DFT results

formula  space group  system  functional  remark  result
amorphous InGaZnO₄ with a low mass density of 4.75 g cm⁻³  -  Ga atom (bonded to 4 O; to 5 O without the defect; 2.20 Å from the defect) at an O vacancy (charge 0; the missing O was bonded to 1 In, 1 Ga and 2 Zn; nearest metals Zn at 2.1 Å, Ga at 2.2 Å, In at 2.3 Å, Zn at 2.4 Å and Zn at 3.0 Å)  LAK on r2SCAN geometries  such values missed their lab check; a learned potential made the glass  ⁷¹Ga quadrupole coupling C_Q (eQV_zz/h) 26.9 MHz
W_Al at the Σ5(310)[001] STGB in NiAl (CsCl structure)  -  solute coverage of 1.29 nm⁻²  LAK + Landauer transport  the same calculation in r2SCAN missed its lab check on pure metals' clean boundaries; may not be converged  ΔγGB (specific resistance change from the clean GB) 0.365 fΩ m²; area-normalized resistance 0.960 fΩ m²; mean electron reflection probability 48.9 %; area-normalised Landauer conductance, G/A 0.5098 ×10¹⁵ S/m²
nitrogen incorporated in place of oxygen in an amorphous In-Zn-O network (In-to-Zn ratio of 1 to 2)  -  site: O, original coordination: 2 Zn (1.95, 2.03 Å) + 2 In (2.12, 2.51 Å), Fermi level: CBM, reference states: ½N₂ and ½O₂  HSE06  a learned potential made the glass; not checked against measurements, and a related check on crystals missed; a single hole may be bound too weakly; one site in one model  defect formation energy E^f[X^q] for q = 0 4.66 eV
amorphous Al2O3 with 7.2 OH per nm²  -  reaction O-H* + Mo(MeCp)(CO)2(NO) → O-Mo(CO)2(NO)* + MeCpH (Mo(MeCp)(CO)2(NO) = dicarbonyl(methylcyclopentadienyl)(nitrosyl)molybdenum) at a full inhibitor layer of bis(dimethylamino)dimethylsilane (bound by SiMe2(NMe2)2 + H* → SiC4H12N* + C2H7N; 1.8 per nm²), 1.11 nm² cell, gas at 10 Pa  transition-state theory on r2SCAN+rVV10  not checked against measurements; an unconfirmed saddle; one patch of a glass that a learned potential made; the slab has a lower form; with estimated vibrations  log10 of the pre-exponential factor for the reaction from the adsorbed state in s⁻¹ at 250 °C 11.7; log10(k/s⁻¹) from the adsorbed state at 250 °C -9.0
the reaction AlH3I* + TiI3* → TiHI3* + AlH2I* on Al-terminated Al3Ti(110)  -  -  optB88-vdW//rev-vdW-DF2  the same calculation in rev-vdW-DF2 missed its lab check  activation barrier with respect to the separately adsorbed reactants 0.20 eV
gaseous SnH2(NMe3)  -  name: dihydrido(trimethylamine)tin  ωB97M-V//ωB97X-D3(BJ)  not checked against measurements  IP_vert 7.47 eV; adiabatic ionisation energy 6.99 eV; adiabatic electron affinity EA_ad (anion fragments into a weakly bound complex) 0.29 eV; anion vertical detachment energy (anion consists of loosely bound fragments) 1.29 eV
A-type La₂O₃  -  Zr_La, total magnetic moment 0 μB for q = +1 and 1 μB for q = 0, metastable configuration at q = +1  r²SCAN  this method missed its lab check  trap level Et − Ev (+/0) 4.00 eV; trap depth Ec − Et (+/0) 0.23 eV
adsorbed SiI₃OH on Si-terminated Mo₃Si(110)  -  -  detailed balance with unit sticking on rev-vdW-DF2  this method missed its lab check on binding energies  log10 k_des (s⁻¹) at 200 °C -6.1; log10 k_des (s⁻¹) at 300 °C -2.0; log10 k_des (s⁻¹) at 400 °C 0.9
pair of neutral O and Sn atoms in vacuum  -  lowest state identified, atoms colliding head-on, vs. initial relative kinetic energy  scalar-relativistic LDA  not checked against measurements  internuclear separation at closest approach for E = 1000 eV 0.466 Å; internuclear separation at closest approach for E = 3000 eV 0.3009 Å
gaseous Ti(SH)4  -  name: tetrakis(sulfanyl)titanium  ωB97M-V//ωB97X-D3(BJ)  -  weight of Ti-centered 3d orbitals in the relaxed anion's excess-electron orbital 87 %; weight of H-centered 1s orbitals in the relaxed anion's excess-electron orbital 5 %; proportion of the added electron's orbital lying outside the occupied shells of the free atoms at the optimized anion geometry 5 %; √⟨r²⟩ of the excess-electron orbital at the anion's equilibrium structure 1.2 Å
zinc-blende CdS  F-43m  N on S's site  HSE06  a charge may not be stable; not checked against measurements  trap level Et − Ev (3+/2+) 0.23 eV; trap depth Ec − Et (3+/2+) 1.88 eV
Ir(111) surface with a 1/4 ML (2×2) oxygen overlayer in fcc hollow sites  -  C atom (in C4H10AlO; bonded to 3 H and C; C-C 1.51 Å) of reacted AlMe2(OiPr) (split into C4H10AlO (on Ir and O) and CH3 (on O)), adsorbed at a surface density of 0.98 × 10¹⁴ per cm²  r2SCAN+rVV10  other products may be lower  C-H bond length (min) 1.09 Å; maximum bond distance r_max(C–H) 1.11 Å; z coordinate relative to the highest non-hydrogen atom of the slab without adsorbate 1.8 Å